Calculated properties

* Nb2Co3Rh3 intermetallic (#47): DFT-r2SCAN (remark: metallic, and in good metals electrons carry most of the heat) bulk modulus divided by modulus of rigidity 2.10, vl 5.92 km s⁻¹, transverse elastic wave velocity vt 3.20 km s⁻¹, average sound velocity 3.57 km s⁻¹, Debye characteristic temperature 446 K, κph,min 1.2 W/(m·K)
* yttrium copper antimonide Y5Cu2Sb (#140): DFT-r2SCAN (remark: metallic, and in good metals electrons carry most of the heat) bulk modulus divided by modulus of rigidity 2.58, vl 4.12 km s⁻¹, transverse elastic wave velocity vt 2.08 km s⁻¹, average sound velocity 2.34 km s⁻¹, Debye characteristic temperature 237 K, κph,min 0.54 W/(m·K)
* neptunium molybdenum silicide Np2Mo3Si4 (#14): DFT-r2SCAN (remark: metallic, and in good metals electrons carry most of the heat) bulk modulus divided by modulus of rigidity 1.67, vl 5.44 km s⁻¹, transverse elastic wave velocity vt 3.14 km s⁻¹, average sound velocity 3.49 km s⁻¹, Debye characteristic temperature 404 K, κph,min 0.99 W/(m·K)
* Cr1 O5 Se1 (#2): DFT-r2SCAN bulk modulus divided by modulus of rigidity 1.33, vl 6.11 km s⁻¹, transverse elastic wave velocity vt 3.74 km s⁻¹, average sound velocity 4.13 km s⁻¹, Debye characteristic temperature 535 K, κph,min 1.4 W/(m·K)
* Zr3RhAu2Al3 intermetallic (#189): DFT-r2SCAN (remark: metallic, and in good metals electrons carry most of the heat) bulk modulus divided by modulus of rigidity 2.09, vl 5.31 km s⁻¹, transverse elastic wave velocity vt 2.87 km s⁻¹, average sound velocity 3.20 km s⁻¹, Debye characteristic temperature 363 K, κph,min 0.89 W/(m·K)
* Cr1 Cs2 N5 O15 (#154): r2SCAN+U bulk modulus divided by modulus of rigidity 2.46, vl 2.65 km s⁻¹, transverse elastic wave velocity vt 1.36 km s⁻¹, average sound velocity 1.52 km s⁻¹, Debye characteristic temperature 181 K, κph,min 0.48 W/(m·K)
* ScMg2Sn2 (Cmcm): DFT-r2SCAN (remark: metallic, and in good metals electrons carry most of the heat) bulk modulus divided by modulus of rigidity 1.51, vl 4.76 km s⁻¹, transverse elastic wave velocity vt 2.82 km s⁻¹, average sound velocity 3.12 km s⁻¹, Debye characteristic temperature 328 K, κph,min 0.72 W/(m·K)
* La2AgPdO6 (P-1): DFT-r2SCAN bulk modulus divided by modulus of rigidity 3.37, vl 5.35 km s⁻¹, transverse elastic wave velocity vt 2.47 km s⁻¹, average sound velocity 2.78 km s⁻¹, Debye characteristic temperature 348 K, κph,min 1.0 W/(m·K)
* C8H12FeK2N12 (#148): r2SCAN+rVV10 bulk modulus divided by modulus of rigidity 3.03, vl 4.25 km s⁻¹, transverse elastic wave velocity vt 2.03 km s⁻¹, average sound velocity 2.29 km s⁻¹, Debye characteristic temperature 299 K, κph,min 0.89 W/(m·K)
* titanium indium oxide Ti3InO (#221): DFT-r2SCAN (remark: metallic, and in good metals electrons carry most of the heat) bulk modulus divided by modulus of rigidity 1.67, vl 6.37 km s⁻¹, transverse elastic wave velocity vt 3.68 km s⁻¹, average sound velocity 4.08 km s⁻¹, Debye characteristic temperature 494 K, κph,min 1.3 W/(m·K)
* Sc4Ga3Sn intermetallic (#44): DFT-r2SCAN (remark: metallic, and in good metals electrons carry most of the heat) bulk modulus divided by modulus of rigidity 1.64, vl 5.40 km s⁻¹, transverse elastic wave velocity vt 3.14 km s⁻¹, average sound velocity 3.48 km s⁻¹, Debye characteristic temperature 376 K, κph,min 0.86 W/(m·K)
* Ag1 Se3 Te1 (#12): r2SCAN+rVV10 bulk modulus divided by modulus of rigidity 3.71, vl 2.67 km s⁻¹, transverse elastic wave velocity vt 1.19 km s⁻¹, average sound velocity 1.34 km s⁻¹, Debye characteristic temperature 136 K, κph,min 0.32 W/(m·K)